{"formula": "PbOs2Ti", "sg": "#225", "xc": "rSCAN", "atomic volume [Å³ per atom]": 16.3}
{"formula": "Ta4Ti3HfGe4", "sg": "#107", "xc": "PET-OMAD-S (machine-learned potential)", "atomic volume [Å³ per atom]": 17.1}
{"formula": "BeCdGe2As4", "sg": "I-4", "case": "+2% uniaxial strain along [001]", "xc": "r2SCAN meta-GGA", "atomic volume [Å³ per atom]": 22.6}
{"formula": "ZrSnNa2Te4", "sg": "#10", "xc": "PET-OMAD-S (machine-learned potential)", "atomic volume [Å³ per atom]": 29.7}